First-principles data

Within rev-vdW-DF2, an ordered monolayer of the thiol C4H10S (R-SH → RS* + H*, R = butyl, H* on a surface anion) on pristine anatase TiO2(101) (5.17 molecules/nm², 2 per cell) (remark: this kind of calculation missed its lab check; such tilts were far too large; protons moved, so the layer isn't quite the equation's product) is found to have a mean tilt angle θ of the tails relative to the surface normal of 21.5 °.

A Zr atom (in C4H12N2Zr; bonded to 2 N, and to 2 O of the surface) of the adsorbed product of the step O-H* + O-Zr(NMe2)3* → (O)2Zr(NMe2)2* + HNMe2 (earlier: Zr(NMe2)4 binds at O-H and loses NMe2 as HNMe2) on amorphous SiO2 with 4.1 OH groups/nm² (adsorbed at a surface density of 0.69 × 10¹⁴ per cm²) was studied in HSE06 ΔSCF on r2SCAN+rVV10 geometries (remark: its lab check passed, but had no case like this; one small patch, and a learned potential made the glass; the surface is metastable, as it has a lower form; its calibration, in a metal, may not carry over; the product may have lower forms; less sure for a transition metal in a compound), where its Zr 3d5/2 core-level binding energy (CLBE, from the surface's pre-adsorption vacuum level, aligned to one measured peak) equals 186.78 eV.

Within r2SCAN+rVV10//rev-vdW-DF2, the reaction MoCl5* → MoCl4* + Cl* on Si-terminated tetragonal MoSi2(112) precovered with 19.4 Mo per nm² (1.24 nm² cell) (remark: the same calculation in rev-vdW-DF2 missed its lab check on clean surfaces' barriers; the saddle has no imaginary mode on a rigid slab; further bonds break past the saddle) is found to have a saddle-point energy with respect to the gaseous reactant of -8.70 eV.

The vacancy-nitrogen pair (V_Ga–N_O) in β-gallium oxide (C2/m, No. 12) (charge -1, spin 1/2, on the Ga site with 4 O at a mean 1.84 Å and the O site with 3 Ga at a mean 1.87 Å, about C1 symmetry, nucleus: Ga with 6 O at 1.89 to 2.14 Å, 4.28 Å from the atom with the most spin) was studied in PBEsol on HSE06 geometries (remark: this charge is never the stable one; the isotropic part lacks core polarization), where its isotropic hyperfine parameter a(⁶⁹Ga) equals 12.9 MHz and its anisotropic part (A∥ − a_iso)/2 of the ⁶⁹Ga hyperfine interaction equals 1.51 MHz.

Within harmonic transition-state theory on rev-vdW-DF2, Co(CO)(NO)(ads) → Co(NO)(ads) + CO(ads) on Co(0001) (remark: this method missed its lab check on barriers; a ligand is bound by another atom than usual) is found to have a log10(k_1/s⁻¹), forward step, T = 200 °C of 9.6, a log10(k_1/s⁻¹), forward step, T = 300 °C of 10.2, a log10(k_1/s⁻¹), forward step, T = 400 °C of 10.7 and a log10 of the reverse rate constant in s⁻¹ at 300 °C, per site at unit coverages of 11.5.

Within r2SCAN meta-GGA, an O atom (bonded to 2 In, 1 Ga and 1 Zn; 3.05 Å from the defect) at an O vacancy holding one H (charge -1; as H on metal; the missing O was bonded to 2 Ga and 1 Zn; nearest metals Ga at 1.4 Å, Ga at 1.4 Å, Zn at 1.9 Å, Ga at 3.8 Å and In at 3.8 Å) in amorphous InGaZnO4 of low density (5.24 g/cm³) (remark: not checked against measurements; a learned potential made the glass; metals trap two of the electrons, and in HSE06 such forms are almost never as stable as charge +1; without the cell's charged background, about 0.2 eV higher per unit of positive charge; with the core hole its sign may differ) is found to have a ΔE_B(O 1s, initial state) with respect to the pristine-film O average of -0.38 eV and an O 1s BE shift (initial state only, same atom, defective minus pristine) of -0.17 eV.

CH3C(O)CHCC adsorbed on Si-terminated CoSi2(111) was studied in rev-vdW-DF2 (remark: the surface itself rearranges), where its total net Bader charge summed over the adsorbate atoms equals -2.86 e, its adsorption-induced work function shift Δφ for a surface area of 1.12 nm² per adsorbate equals -0.72 eV and its ω_max of the adsorbate (harmonic) equals 3080 cm-1.

The reaction Hf-O + HCl → Hf-Cl + H-O of one molecule with one Hf-O bond in non-crystalline HfSiO4 (at one 2.24 Å bond picked as typical, with the attacked Hf bonded to 6 O, and the leaving O to 1 Si and 2 Hf at angles of 104° and 127° to the bond, before the molecule comes) was studied in r2SCAN+rVV10 (remark: a learned potential made the glass), where its net Bader charge of the hafnium atom under attack equals 2.66 e and its QTAIM charge of the leaving O atom equals -1.51 e.

Within HSE06 hybrid DFT, the carbon-arsenic pair (C_i–As_Si) in diamond cubic silicon (Fd-3m, No. 227) (charge 0, spin 1/2, about Cs symmetry, nucleus: As with 1 C at 1.90 Å and 2 Si at 2.34 Å, part of the defect, 1.9 Å from the atom with the most spin) (remark: sensitive to the k-mesh; the isotropic part lacks core polarization; in a test radical the isotropic part was over 25% off the all-electron value) is found to have an arsenic-75 hyperfine tensor eigenvalue with the smallest absolute value of -16.5 MHz, an intermediate-magnitude principal value of the ⁷⁵As hyperfine tensor of -21.0 MHz and a largest-magnitude principal value of the ⁷⁵As hyperfine tensor of -34.2 MHz.

Within HSE06 on r2SCAN geometries, a Ga atom (bonded to 5 O; 3.88 Å from the defect) at an O vacancy holding two H (charge 0; as two H on metals; the missing O was bonded to 1 In and 2 Ga; nearest metals Ga at 1.9 Å, Ga at 2.0 Å, In at 2.3 Å, In at 3.2 Å and Ga at 3.2 Å) in indium gallium oxide (amorphous, 3 In per 1 Ga) (remark: such values missed their lab check; a learned potential made the glass) is found to have a C_Q (e²qQ/h) of ⁷¹Ga of 7.7 MHz.

Within r2SCAN on r2SCAN+rVV10 geometries, 2H-phase MoS2 (P63/mmc) with 1% P-for-S substitution (dopant concentration 3.7×10²⁰ cm⁻³) (periodically doped bulk layered solid, neutral dopants, cell held at the pristine r2SCAN+rVV10 size and shape, no spin-orbit interaction) (remark: the same calculation in HSE06 missed its lab check) is found to have a rigid-band c-axis hole optical mass of the dopant-free host at the same carrier concentration of 0.913 m₀ and an optical mass for E ⊥ c in the rigid-band model of the undoped crystal at matched hole density of 0.734 m₀.

atomic S adsorbed on bare Ru(0001) (coverage 0.99 per nm²) was studied in r2SCAN+rVV10, where its energy cost of deforming the surface to its adsorbed geometry equals 0.21 eV, its adsorbate-surface interaction energy relative to the deformed fragments equals -6.24 eV, its change in nonlocal dispersion energy on adsorption equals -0.21 eV, its change in zero-point vibrational energy on adsorption equals 0.05 eV and its ω_max of the adsorbate (harmonic) equals 374 cm-1.